{"formula": "ReFeAl4", "sg": "Cmmm", "xc": "r²SCAN", "magnetization M [μB/atom]": 0.00}
{"formula": "IrLuSnZn", "sg": "F-43m, No. 216", "xc": "r²SCAN", "ΔEf [eV per atom]": -0.45}
{"formula": "LaCoC", "sg": "P42/mmc", "xc": "PBEsol", "ΔEf [eV per atom]": -0.17}
{"formula": "CuS6TaW2", "sg": "P63/mcm, No. 193", "xc": "r2SCAN+rVV10", "ΔEf [eV per atom]": -0.90}